[PBEsol+D3(BJ)] monoclinic MgZnSb2O7 (space group C2, #5) (remark: doubtful: it includes the strain energy of another functional's geometry): Mg2Sb2O7–Zn2Sb2O7 mixing energy (C2/m endmembers as reference) = 1.343 meV per atom